Simulation summary

According to HSE06@PBE, an atomically thin sheet of BP (boron monophosphide) has an electron affinity of 4.0 eV.